DFT results

[r²SCAN+rVV10] Sr2Ba2As2O in I4/mmm: EFG tensor eigenvalue Vzz for O = 3.11 ×10²¹ V/m², η of the EFG at O = 0.00, absolute value of eQV_zz/h at the oxygen nucleus = 1.93 MHz, highest O NQR frequency = 0.578 MHz
[r²SCAN] AlTlO2 in Fd-3m: effective mass of electrons = 0.69 m_0
[r²SCAN] ScZn3Cs2F12 in R-3m: absolute value of eQV_zz/h at the zinc nucleus = 10.7 MHz, highest Zn NQR frequency = 3.20 MHz, EFG tensor eigenvalue Vzz for Sc = 1.11 ×10²¹ V/m², η of the EFG at Sc = 0.00, absolute value of eQV_zz/h at the scandium nucleus = 5.88 MHz, highest Sc NQR frequency = 1.26 MHz
[r²SCAN shifted to the HSE06 gap] V2ScRb3O8 in P-3m1: ordinary index no at 589 nm (E ⊥ c) = 1.90, nc(589 nm) = 1.94
[r²SCAN] Pt3MgSr2Sb4 in P-4m2: density of states at the Fermi level with spin-orbit coupling = 0.27 per eV per atom
[r²SCAN+U shifted to the HSE06 gap] AgNiRuF6 in P-31c: ordinary index no at 589 nm (E ⊥ c) = 1.68, nc(589 nm) = 1.64
[r²SCAN] GaLa4SiN in Cmcm: number of electrons in occupied 4p states per Ga atom = 2.3, barycentre of the filled part of the Ga 4p band referenced to the Fermi energy = -1.03 eV, number of electrons in occupied 3p states per Si atom = 3.1, barycentre of the filled part of the Si 3p band referenced to the Fermi energy = -1.63 eV, number of electrons in occupied 2p states per N atom = 3.8, barycentre of the filled part of the N 2p band referenced to the Fermi energy = -3.17 eV
[r²SCAN] PtCu3Au2 in Cmmm: CIE 1976 lightness = 84, a* = 1, b* value = 8, chroma (C*ab) = 8